First-principles data

MAX-phase Ti₂GeC was studied in PBEsol, where its density ρ equals 5.76 g/cm³ and its DOS at the Fermi level equals 0.40 per eV per atom. In the lab, it shows a density of 5.64 g/cm³ (H-phase, X-ray density, X-ray diffraction).
Within r2SCAN+rVV10, 1T'''-MoS2 (P31m) is found to have a density ρ of 4.79 g/cm³, an energy relative to the most stable decomposition products of 198 meV atom⁻¹ and an E_coh of 4.85 eV/atom. In the lab, MoS2 (hexagonal, P63/mmc) shows a density of 5060 kg/m³ (298 K). In the lab, MoS2 (molybdenite-2H, P63/mmc) shows a cohesive energy of 1488.1 kJ/mol (298 K, enthalpy of atomisation from thermochemical data).
Within r2SCAN, Ti2TaB4 (Pmm2) is found to have a density ρ of 7.72 g/cm³, an E_coh of 6.97 eV/atom and a DOS at the Fermi level of 0.20 per eV per atom.
Ba₂AlTaO₆ (barium aluminum tantalate) (Fm3̄m) was studied in r2SCAN, where its density ρ equals 7.58 g/cm³, its energy relative to the most stable decomposition products equals 0 meV atom⁻¹ and its E_coh equals 6.57 eV/atom.
Within r2SCAN, LuScIr (Pnma) is found to have a density ρ of 10.85 g/cm³, an energy relative to the most stable decomposition products of -13 meV atom⁻¹, an E_coh of 6.03 eV/atom and a DOS at the Fermi level of 0.95 per eV per atom.
Within r2SCAN+rVV10, NaCdIn₂ (Cmcm) is found to have a density ρ of 6.04 g/cm³, an E_coh of 2.11 eV/atom and a DOS at the Fermi level of 0.225 per eV per atom.
Within r2SCAN, ZrO₂ (zirconia) (Pnma) is found to have a density ρ of 5.77 g/cm³ and an E_coh of 7.51 eV/atom. Measurements on ZrO2 (phase not stated) find a density of 6.1 g/cm³ (ceramic, approximate value) and a cohesive energy of 7.573 eV per atom (heats of formation).
Hf2CS MAX phase (P63/mmc) was studied in r2SCAN, where its density ρ equals 11.22 g/cm³, its energy relative to the most stable decomposition products equals -46 meV atom⁻¹ and its DOS at the Fermi level equals 0.14 per eV per atom.
Within r2SCAN, Y₂RhIn (Fm3̄m) is found to have a density ρ of 7.07 g/cm³, an E_coh of 4.66 eV/atom and a DOS at the Fermi level of 0.534 per eV per atom.
VSeS₃ (P1̄) was studied in r2SCAN+rVV10, where its density ρ equals 3.53 g/cm³, its energy relative to the most stable decomposition products equals 26 meV atom⁻¹ and its E_coh equals 4.00 eV/atom.
Ra₂MgF₆ (Fm3̄m) was studied in r2SCAN, where its density ρ equals 6.86 g/cm³, its energy relative to the most stable decomposition products equals 38 meV atom⁻¹ and its E_coh equals 5.07 eV/atom.
GaNbF₆ (R3̄) was studied in r2SCAN+D4, where its density ρ equals 3.92 g/cm³.
AlAs (aluminum arsenide) was studied in r2SCAN, where its density ρ equals 3.70 g/cm³, its energy relative to the most stable decomposition products equals -626 meV atom⁻¹ and its E_coh equals 3.86 eV/atom. Experiment gives it a density of 3.717 g/cm³ (zincblende, 300 K) and a cohesive energy of 3.78 eV per atom (bulk 3D crystal).
Ba2Mg2SnN4 (Ibam) was studied in r2SCAN, where its density ρ equals 5.45 g/cm³, its energy relative to the most stable decomposition products equals 158 meV atom⁻¹ and its E_coh equals 3.94 eV/atom.
Within r2SCAN, Th₂C (Fd3̄m) is found to have a density ρ of 10.53 g/cm³, an energy relative to the most stable decomposition products of 44 meV atom⁻¹, an E_coh of 6.75 eV/atom and a DOS at the Fermi level of 0.84 per eV per atom.
Within r2SCAN, Ba2UO2I2F4 (I4/mmm) is found to have a density ρ of 5.65 g/cm³, an energy relative to the most stable decomposition products of 40 meV atom⁻¹ and an E_coh of 5.23 eV/atom.
Zn4TeS3 (I-42m) (no spin) was studied in r2SCAN, where its density ρ equals 4.67 g/cm³ and its E_coh equals 2.96 eV/atom.
CsGeIBr₂ (Cmcm) was studied in r2SCAN+rVV10, where its density ρ equals 4.38 g/cm³, its energy relative to the most stable decomposition products equals 8 meV atom⁻¹ and its E_coh equals 2.98 eV/atom.
CsScO2 (P63/mmc) was studied in r2SCAN, where its density ρ equals 5.40 g/cm³, its energy relative to the most stable decomposition products equals 118 meV atom⁻¹ and its E_coh equals 5.40 eV/atom.
NdNi2As2 (I4/mmm) (no spin) was studied in r2SCAN, where its density ρ equals 8.23 g/cm³ and its DOS at the Fermi level equals 0.369 per eV per atom.
D022-TiGa3 (I4/mmm) was studied in r2SCAN, where its density ρ equals 6.89 g/cm³, its energy relative to the most stable decomposition products equals -38 meV atom⁻¹ and its DOS at the Fermi level equals 0.33 per eV per atom.
TiSiS (P4/nmm) was studied in r2SCAN, where its density ρ equals 4.02 g/cm³, its energy relative to the most stable decomposition products equals 40 meV atom⁻¹, its E_coh equals 5.17 eV/atom and its DOS at the Fermi level equals 0.22 per eV per atom.
Li₂CuUO₄ (I4/mmm) was studied in r2SCAN+U, where its density ρ equals 7.33 g/cm³ and its energy relative to the most stable decomposition products equals 117 meV atom⁻¹.
Ag₄CuI₄Br (I4̄) was studied in r2SCAN, where its density ρ equals 5.50 g/cm³, its energy relative to the most stable decomposition products equals 17 meV atom⁻¹ and its E_coh equals 2.48 eV/atom.